DFT results

With PET-MAD-S 1.6 (machine-learned potential), we obtain for a bismuth-for-palladium substitution in MoSi2-type Ti2Pd (1 in 9) a substitution energy E_sub of 1.44 eV. With rVV10, we obtain for a free-standing 2D crystal of ordered HfS0.5Se1.5 (space group #31) (1 layer) a conduction-band effective mass of 0.35 m₀. Calculations on a (11-20)-oriented Sc2SbTe surface (space group #194) (4.1 Å film) with DFT (r2SCAN) yield a vacuum work function of 4.26 eV. With DFT (PBEsol), we obtain for the (010) surface of Cs2ZnSi (space group Cmcm) (15.5 Å film) a vacuum work function of 2.15 eV. With optB88-vdW, we obtain for an iodine-for-tellurium substitution in SrPdTe (space group #194) (1 in 18) (remark: doubtful: it includes the strain energy of another functional's geometry) a substitution energy E_sub of 1.14 eV. Calculations on the neutral gallium vacancy (4-fold site) in Ba6Ga5O (space group #167) (24-atom cell, from the pure elements) with MACE-MPA-0 (machine-learned potential) yield an energy of formation of 1.43 eV. With TM, we obtain for Ir8Al (space group #139) a density of states N(E) averaged over approximately EF ± 0.2 eV of 1.063 states/eV per atom. With PET-OMat-S+D3(BJ) (machine-learned potential), we obtain for silver thioarsenate (Ag3AsS4) (space group #121) a C44 of 17.33 GPa, a Poisson's ratio (Voigt–Reuss–Hill average) of 0.411, a longitudinal acoustic velocity (polycrystalline average) of 3.903 km s⁻¹, a speed of sound (shear waves, polycrystal) of 1.518 km s⁻¹ and a Debye temperature from elastic wave velocities of 182.3 K. With r2SCAN+D3(BJ)-ATM, we obtain for Sc substituting for In in InAl2BN4 (space group P-42m) (1 in 8) (remark: doubtful: it includes the strain energy of another functional's geometry) a substitution energy E_sub of -3.15 eV. Calculations on a (010)-oriented Sc6Se2S3 surface (space group #12) (11.0 Å film) with DFT (r2SCAN) yield a density of states N(E) averaged over approximately EF ± 0.2 eV of 0.659 states/eV per atom. Calculations on the (100) surface of Cu3In (space group I4/mmm) (3.8 Å film) with DFT (r2SCAN) yield a calculated band gap of 0.00 eV. Calculations on the (101) surface plane of mercury sulfide (HgS) (space group #136) (14.4 Å film) with HSEsol+SOC (remark: doubtful: it includes the strain energy of another functional's geometry) yield a surface energy γ of 0.21 J/m2. Calculations on TiCo2As2 (space group P-3m1) with BEEF-vdW yield a density of states N(E) averaged over approximately EF ± 0.4 eV of 0.864 states/eV per atom. Calculations on the neutral antimony vacancy in Ti4SbN2S (space group #187) (32-atom cell, from the pure elements) with PET-OMat-S (machine-learned potential) yield an energy of formation of 0.99 eV. Calculations on a neutral tellurium antisite on the mercury site in KNaHgTe2 (space group #119) (25-atom cell, from the pure elements) with hybrid DFT (HSE06) (remark: doubtful: it includes the strain energy of another functional's geometry) yield an energy of formation of 1.05 eV. With DFT (PBEsol), we obtain for the neutral niobium vacancy (3-fold site) in niobium nitride (NbN) (space group #189) (36-atom cell) a density of states N(E) averaged over approximately EF ± 0.4 eV of 0.228 states/eV per atom. Calculations on V2Pt3Zn (space group #123) with DFT (r2SCAN) yield a density of states N(E) averaged over approximately EF ± 0.2 eV of 0.545 states/eV per atom. With DFT (LDA), we obtain for a free-standing 2D crystal of ZrV2Te6 (space group #12) (2 layers) (remark: doubtful: the cells may differ in a second way, such as a distortion that only some of them made, so their differences needn't come from the stated change) a net spin moment of 0.26 μ_B/atom. Calculations on the (110) surface of CdSnSb2 (space group I-42d) (4.6 Å film) with HISS+SOC yield an ionization potential of 5.46 eV. With hybrid DFT (HSE06), we obtain for BaCuMnSe3 (space group #63) a calculated band gap of 0.00 eV. With PET-MAD-S 1.6 (machine-learned potential), we obtain for AgBiF4 (space group #123) an isotropic shear modulus μ (Hill approximation) of 30.00 GPa, a Hill Young's modulus EH of 80.12 GPa, a C11 of 149.8 GPa, a C12 of 63.70 GPa, a C13 of 51.62 GPa and a C33 of 109.0 GPa. Calculations on P substituting for Ge in Cu2ZnGeTe4 (space group I-42m) (1 in 4) with SevenNet-l3i5 (machine-learned potential) yield a substitution energy E_sub of 0.66 eV. Calculations on a niobium-for-tantalum substitution in HfZrTaSe6 (space group #156) (1 in 4) with r2SCAN+D3(BJ) yield a substitution energy E_sub of -0.18 eV. With r2SCAN+rVV10, we obtain for a magnesium-for-zinc substitution in ZnIn7 (space group #225) (1 in 4) (remark: doubtful) a density of states N(E) averaged over approximately EF ± 0.4 eV of 0.494 states/eV per atom. Calculations on Ni2CuIn (space group #139) with DFT (r2SCAN) yield a density of states N(E) averaged over approximately EF ± 0.2 eV of 0.348 states/eV per atom and an average vF of 6.894 10⁵ m/s. With r2SCAN+D3(BJ), we obtain for NbWS4 (space group #10) a calculated band gap of 0.00 eV. Calculations on Mg2Ni3B (space group R-3m) with DFT (LDA) yield a density of states N(E) averaged over approximately EF ± 0.4 eV of 0.477 states/eV per atom. With PET-OMat-S (machine-learned potential), we obtain for the neutral aluminum vacancy (3-fold site) in NiAg2Al3 (space group #187) (24-atom cell, from the pure elements) an energy of formation of 1.50 eV. Calculations on a (0001)-oriented Mg4PdAu2 surface (space group #166) (7.3 Å film) with hybrid DFT (HSE06) yield a calculated band gap of 0.00 eV. With r2SCAN+SOC, we obtain for a (110)-oriented Ta4Ru5Zn surface (space group #123) (4.5 Å film) a vacuum work function of 4.58 eV. Calculations on a tantalum-for-tin substitution in strontium orthostannate (Sr2SnO4) (space group #138) (1 in 4) with DFT (PBEsol) yield a cell length a of 5.814 Å, a cell length c of 12.40 Å, a doped-site bond distance d_avg, averaged over the 6 nearest neighbours of 2.001 Å and a per-atom volume change ΔV/V0 of 1.294 %. With DFT (PBEsol), we obtain for a (101)-oriented V5Cr4Zn surface (space group #123) (8.6 Å film) a density of states N(E) averaged over approximately EF ± 0.2 eV of 1.158 states/eV per atom.